Simulation summary

Within r²SCAN, wurtzite LaN is found to have a refractive indices for light polarised (across c) of 2.569 and a refractive indices for light polarised (along c) of 2.538.

hexagonal BaYZn3GaO7 (P6_3mc, #186) was studied in r²SCAN, where its refractive indices for light polarised (across c) equals 1.942 and its refractive indices for light polarised (along c) equals 1.943.

rhombohedral Cu3VTe3S (R3m, #160) was studied in r²SCAN, where its refractive indices for light polarised (across c) equals 3.128 and its refractive indices for light polarised (along c) equals 2.977.

tetragonal CdZnSi2P4 (I-4, #82) was studied in r²SCAN, where its refractive indices for light polarised (across c) equals 3.105 and its refractive indices for light polarised (along c) equals 3.098.

Cu2MgSiTeSe3 (Cm) was studied in r²SCAN, where its refractive indices for light polarised (along b) equals 2.716, its refractive indices for light polarised (at θ = 86° from z and φ = 180° from x) equals 2.749 and its refractive indices for light polarised (at θ = 4° from z and φ = 0° from x) equals 2.880.

Within r2SCAN and r2SCAN+rVV10, triclinic SrAg2SiSe3S (P1, #1) is found to have a refractive indices for light polarised (at θ = 53° from z and φ = 146° from x) of 2.416, a refractive indices for light polarised (at θ = 37° from z and φ = −29° from x) of 2.589 and a refractive indices for light polarised (at θ = 88° from z and φ = −122° from x) of 2.678.

wurtz-kesterite Cu2ZnSiS4 was studied in r²SCAN, where its refractive indices for light polarised (along b) equals 2.578, its refractive indices for light polarised (at θ = 3° from z and φ = 0° from x) equals 2.582 and its refractive indices for light polarised (at θ = 87° from z and φ = 180° from x) equals 2.630.

triclinic Ba4Si2Te5Se3 (P1, #1) was studied in r2SCAN and r2SCAN+rVV10, where its refractive indices for light polarised (at θ = 69° from z and φ = −61° from x) equals 2.404, its refractive indices for light polarised (at θ = 80° from z and φ = −155° from x) equals 2.443 and its refractive indices for light polarised (at θ = 23° from z and φ = 92° from x) equals 2.484.